When Sr₂Pt₄SnBi₃ (P4̄m2) is calculated with r2SCAN+rVV10, the plasma energy ħω_p is 4.08 eV, the Fermi velocity v_F (rms) is 5.33 ×10⁵ m/s, the bulk resistivity × electron mean free path is 17.2 ×10⁻¹⁶ Ω m², the min. plasma freq. is 2.34 eV, the highest plasma frequency ω_p in any direction is 4.72 eV and the ρλ product along the best axis is 13.4 ×10⁻¹⁶ Ω m².

We ran r2SCAN on Y₂MgNi₂ (P4/mbm) and found that its real part of the relative permittivity at 633 nm is -8.7 and its ε″(633 nm) is 18.

We ran r2SCAN on TbCoSi₃ (I4mm) and found that its reflectance (λ = 450 nm) is 55 %, its reflectance (λ = 550 nm) is 55 %, its reflectance (λ = 633 nm) is 58 % and its reflectance (λ = 650 nm) is 58 %.

We ran r2SCAN on CaRh6SbAs3 (P-6m2) and found that its bulk resistivity times mean free path along the axis where the product is largest is 23.0 ×10⁻¹⁶ Ω m².